Calculated properties

Crystal; Case; Method; Remark; Result
bare RuAl(110); "F atom (in C2H6FSi; bonded to Si, and to Ru of the surface) of reacted SiMe3F (split into C2H6FSi (on Ru) and CH3 (on Ru)), coverage 1.00 per nm²"; RPBE ΔSCF on r2SCAN+rVV10 geometries; "its lab check passed, but had no case like this; other products may be lower"; Fermi-referenced F 1s XPS binding energy calibrated to a single measured peak 685.04 eV
hydroxylated (001) surface of anatase TiO2 with 4.7 terminal OH groups per nm²; "F atom (in F5Mo; bonded to Mo; one of 3 alike) of reacted MoF6 (split into F5MoO (with O from the slab, on Ti) and F (on Ti)), adsorption density 0.78 nm⁻²"; PBEsol ΔSCF on r2SCAN+rVV10 geometries; "its lab check passed, but had no case like this; the real surface's full reconstruction is left out; other products may be lower; less sure, as electrons probably drifted into a level that the hole pulls down"; binding energy Eb of the fluorine 1s level with respect to the vacuum level of the surface without adsorbates (calibrated to one measured line) 691.39 eV
silanol-terminated SiO2 (α-cristobalite, (101) face) with 4.9 single ≡Si–OH sites per nm²; "F atom (in F3Ge; bonded to Ge; one of 3 alike) of reacted GeF4 (split into F3GeHO (with OH from the slab, with no bond to the surface) and F (on Si)), adsorption density 0.61 nm⁻²"; HSE06 ΔSCF on r2SCAN+rVV10 geometries; "its lab check passed, but had no case like this; other products may be lower"; binding energy Eb of the fluorine 1s level with respect to the vacuum level of the surface without adsorbates (calibrated to one measured line) 692.24 eV
amorphous Al2O3 with 7.2 F atoms/nm²; "F atom (bonded to Si, and to Al of the surface; F-Si 1.81 Å, F-surface Al 1.76 Å; one of 2 alike) of intact adsorbed SiF4, adsorption density 0.90 nm⁻²"; PBEsol ΔSCF on r2SCAN+rVV10 geometries; "its lab check passed, but had no case like this; one small patch, and a learned potential made the glass; the surface is metastable, as it has a lower form; at best metastable, as a reacted form is lower; a bond of the surface opens"; binding energy Eb of the fluorine 1s level with respect to the vacuum level of the surface without adsorbates (calibrated to one measured line) 693.97 eV